Calculations on the BH₃ + Br → BH₂ + HBr reaction with all species adsorbed on Mo(111) with r2SCAN+rVV10//rev-vdW-DF2 (remark: the same calculation in rev-vdW-DF2 missed its lab check; only an estimate, as no saddle converged) yield a barrier height from the separately adsorbed reactants of 2.48 eV.
Calculations on ClF₃ adsorption on Si(100)-2×1 with a single F on each atom of every dimer (0.85 intact molecules per nm²) with r2SCAN+rVV10 (remark: at best metastable, as a reacted form is lower in r2SCAN+rVV10) yield a net Bader charge of the adsorbate of -0.03 e and a vacuum level shift upon adsorption of -0.18 eV.
Calculations on single Na atom on free-standing ML 1H-WSe₂ with an in-plane Se divacancy, both vacancies in the top face at adjacent sites with r2SCAN+rVV10 (remark: not checked against measurements) yield a permeation barrier through the sheet from the upper side, relative to the adsorption site where the atom lands of 5.95 eV and an activation energy for passing through the sheet from below, starting from the landing site of 5.42 eV.
With ωB97M-V//ωB97X-D3(BJ), we obtain for the gas-phase protolysis Pt(MeCp)(CH3)3 + CH3CH(CH3)OH → Pt(CH3CH(CH3)O)(MeCp)(CH3)2 + CH4 (remark: this method missed its lab check on transition metals' reaction enthalpies) an enthalpy of reaction at 298 K of 22.6 kJ mol⁻¹, a Gibbs free energy of reaction at 100 °C and 1 bar of 46.3 kJ mol⁻¹, a Gibbs free energy of reaction at 200 °C and 1 bar of 52.6 kJ mol⁻¹, a Gibbs free energy of reaction at 300 °C and 1 bar of 58.9 kJ mol⁻¹ and a Gibbs free energy of reaction at 400 °C and 1 bar of 65.3 kJ mol⁻¹.
Calculations on the surface reaction CH₃N(CH₂)CCHN(CH₂)CH₂* → CH₃N(CH)CCHN(CH₂)CH₂* + H* on the Ni-terminated δ-Ni₂Si(100) surface (axes b < a < c) with harmonic transition-state theory on optB88-vdW//rev-vdW-DF2 (remark: the same calculation in rev-vdW-DF2 missed its lab check on barriers) yield a log10 of the forward rate constant in s⁻¹ at 200 °C of 7.3, a log10 of the forward rate constant in s⁻¹ at 300 °C of 8.3, a log10 of the forward rate constant in s⁻¹ at 400 °C of 8.9 and a log10(k_rev/s⁻¹) at 300 °C, per site at unit coverages of 10.0.
With scalar-relativistic r2SCAN, we obtain for an isolated neutral Sr–Sb atom pair (lowest electronic state found, head-on collision, vs. center-of-mass energy) (remark: not checked against measurements) a r_min at 1000 eV of 0.696 angstrom and a r_min at 3000 eV of 0.4889 angstrom.
With HSE06 hybrid DFT, we obtain for single Cl adatom on a freestanding 1T-SnSe₂ monolayer (remark: not checked against measurements) a binding energy of the free neutral atom to the sheet (positive if bound) of 0.79 eV.
Calculations on an N atom (bonded to 2 C and Si, and to Si of the surface) of intact adsorbed SiMe3(NMe2) on clean CoSi₂(111) surface with Si–Co–Si trilayer termination (surface concentration Γ = 0.91 nm⁻²) with PBEsol ΔSCF on r2SCAN+rVV10 geometries (remark: its lab check passed, but had no case like this) yield a N 1s core-level binding energy relative to EF (calibrated against one experimental peak) of 399.73 eV.
Calculations on chromium in an interstitial position (Crᵢ) in alpha-germanium(II) telluride with DD-RSH-CAM (remark: a lower state may be missing; spin-orbit coupling matters here, and is left out; less sure for a partly filled d or f shell; a charge may not be stable; this method missed its lab check) yield a double donor level (+2/+1) above Ev of 0.08 eV and a double donor level (+2/+1) below Ec of 0.47 eV.
With r2SCAN-D4/SMD//B3LYP-D4, we obtain for Si-O bond breaking by H₃PO₄(aq) plus H₃O⁺(aq) in SiO₂ modeled as a Si(OH)₃-OSiH₃ cluster (associative mechanism, 3 additional explicit waters, preformed etchant complex at 1 mol/L) (remark: this method missed its lab check; the change with temperature is unreliable; a lower path may exist) a per-bond log10 TST rate (rate in s⁻¹) for 1 M preassociated etchant at T = 80 °C of 1.8 and a per-bond log10 TST rate (rate in s⁻¹) for 1 M preassociated etchant at T = 160 °C of 1.9.
Calculations on gaseous RuO(OH)⁻ (singlet, anion of: hydroxooxoruthenium) with r2SCAN-D4//ωB97X-D3(BJ) (remark: a ground state's spin is unsure) yield an electronic spin-state splitting (quintet minus singlet) of 0.03 eV and a S–T gap E_triplet − E_singlet (without ZPVE) of -0.08 eV.
Calculations on a-SiO₂ (free OH termination) + 2.8 HF(ads)/nm² in a rearranged geometry (surface area of 1.45 nm² per cell) with r2SCAN+rVV10 (remark: a rebuilt layer, which a real surface needn't reach; from a provisional projection; one patch of a glass that a learned potential made) yield an average ICOHP of the intact O–Si back bonds before surface modification (lifted surface O bonded to 1 added H) of -8.79 eV and an ICOHP_avg of retained O–Si back bonds following the modification step (lifted surface O coordinated by 1 introduced H) of -8.89 eV.
With r2SCAN + transition-state theory, we obtain for V_O in a-In-Ga-Zn-O (In:Ga:Zn = 4:1:1) (S2 (174-atom structural model)) (remark: a learned potential made the glass; not checked against measurements; the highest saddle's energy is only estimated; corrected for the glass's own relaxation) an activation energy for defect diffusion (charge +2, 100–400 °C) of 1.50 eV and a log₁₀(D₀ / cm² s⁻¹) for charge state +2, 100–400 °C of -1.6.
With r2SCAN-D4/SMD//B3LYP-D4, we obtain for the Si–N bond-breaking reaction of Si(NHSiH₃)₂F-NHSiH₃ (a cluster representing silicon nitride) with HF and HCl in water (associative mechanism, 3 additional explicit waters, preformed etchant complex at 1 mol/L) (remark: this method missed its lab check; in ωB97M-V/SMD it lies below a neighboring minimum, so is no barrier from that side) a G_rel of the 4th TS (H transfer, 25 °C, zero at separated reactants) of -35.4 kJ mol⁻¹.
With PBE0-D3(BJ), we obtain for gaseous InH2F a d_In-H (central atom-ligand bond) of 1.703 angstrom, a d_In-F (central atom-ligand bond) of 1.962 angstrom, a q(In) of the central atom, IAO of 0.98 e and a Q_Bader of the central In of 1.38 e.
With rev-vdW-DF2, we obtain for Cl₇Nb₃ (Cmce, No. 64) a highest phonon wavenumber, LO-TO splitting not included of 377 cm^-1, a zero-point vibrational energy (ZPVE) of 0.038 eV/atom and a molar vibrational entropy at 298 K (per mole of formula units) of 293.0 J/(mol K).
Calculations on an O atom (bonded to 3 In and 1 Zn; 3.78 Å from the defect) at an O vacancy (charge 0; the missing O was bonded to 3 In and 1 Zn; nearest metals Zn at 1.6 Å, In at 1.9 Å, In at 2.5 Å, In at 2.9 Å and In at 3.1 Å) in amorphous mixed oxide of indium, gallium and zinc in the atomic proportions 3:1:2 with HSE06 on r2SCAN geometries (remark: such values missed their lab check; a learned potential made the glass; it may ionize in a larger cell) yield a ¹⁷O C_Q of 1.59 MHz.
With scalar-relativistic Hartree-Fock, we obtain for an isolated neutral H–Ni atom pair (lowest electronic state found, relative to the separated-atom limit) (remark: not checked against measurements) an interaction energy at a separation of 0.05 Å of 5574.2 eV, an interaction energy at a separation of 0.07 Å of 3517.7 eV, an interaction energy at a separation of 0.1 Å of 2076.8 eV, an interaction energy at a separation of 0.125 Å of 1462.1 eV, an interaction energy at a separation of 0.15 Å of 1080.3 eV and an interaction energy at a separation of 0.2 Å of 638.4 eV.
With harmonic transition-state theory on rev-vdW-DF2, we obtain for bond scission in adsorbed CH₃NH₂ yielding CH₃NH* + H* on the Si/Ti-terminated (131) plane of the C54 polymorph of TiSi₂ (Miller indices for a < b < c) (remark: this method missed its lab check on barriers) a log10 of the forward rate constant in s⁻¹ at 200 °C of 4.4, a log10 of the forward rate constant in s⁻¹ at 300 °C of 5.9, a log10 of the forward rate constant in s⁻¹ at 400 °C of 6.9, a log10(k_rev/s⁻¹) at 300 °C, per site at unit coverages of 6.4 and a log10 of the reaction probability per incident gas molecule at 300 °C of 0.0.
Calculations on a polar Pca2_1 Hf₀.₅Zr₀.₅O₂(111) slab between the N faces of two MoN(0001) electrodes shorted together (6 cation planes in the ordered alloy film, lattice mismatch taken up by straining the NiAs-type MoN, sharp-interface monodomain model, polarization relative to the cubic fluorite parent) with r2SCAN+rVV10 (remark: not checked against measurements) yield a bulk-averaged out-of-plane polar cation–anion offset Δz_bulk of 0.17 angstrom.
Calculations on N on Al's site in wurtzite AlN (P63mc) (charge -3, spin 1/2, about C1 symmetry, nucleus: Al with 4 N at 1.79 to 1.89 Å, 1.79 Å from the atom with the most spin) with DD-PBE0 on HSE06 geometries yield a ²⁷Al quadrupolar coupling constant of 7.86 MHz and a local spin population from Voronoi analysis of 0.026 electrons.
Calculations on the gas-phase reaction PH2(NiPr2) → PH + HNiPr2 with ωB97M-V//PBE0-D3(BJ) (remark: not checked against measurements) yield a reaction enthalpy at 298 K of 206.8 kJ mol⁻¹, a reaction Gibbs energy, ΔrG, at T = 298 K and p = 1 bar of 159 kJ mol⁻¹, a reaction Gibbs energy, ΔrG, at T = 500 K and p = 1 bar of 126 kJ mol⁻¹ and a reaction Gibbs energy, ΔrG, at T = 700 K and p = 1 bar of 93 kJ mol⁻¹.
With B2GP-PLYP-D3(BJ)//ωB97X-D3(BJ), we obtain for the gas-phase ion-pair formation e⁻ + SnH(OMe)2 → SnH(OMe)⁻ + OCH3⁺ (rearranged) + e⁻ (remark: not checked against measurements) a minimum energy thermochemically required for the reaction at 0 K of 8.08 eV.
Calculations on the gas-phase reaction AlMe2(vinyl) → AlMe2 + vinyl with a collision-limit estimate on PBE0-D3(BJ) (remark: not checked against measurements) yield an upper-bound log10 k(p→∞) at 200 °C, with k in s⁻¹ of -21.8, an upper-bound log10 k(p→∞) at 300 °C, with k in s⁻¹ of -14.8 and an upper-bound log10 k(p→∞) at 400 °C, with k in s⁻¹ of -9.8.